First-principles data

GGA-PBEsol gives Hf4N4SO (Cmmm) (remark: doubtful: the cell and its end members may not have kept one structure) an energy of mixing ΔE$_{mix}$ (reference states: Hf$_{2}$N$_{2}$O and Hf$_{2}$N$_{2}$S, both in space group I4/mmm) of 64.73 meV/atom.